First-principles data

HfO2(-111) (monoclinic, clean surface), one impact of a neutral 25 eV Cl atom, incident along the normal, aimed at a point 0.1 Å from the highest Hf atom, on a line that passes 1.69 Å from O at the top and 0.10 Å from Hf 0.9 Å below the top, slab at 0 K; r²SCAN molecular dynamics (remark: not checked against measurements; one trajectory, not a mean); number of the slab's bonds left broken (between the atoms that remain, after relaxing) 0.00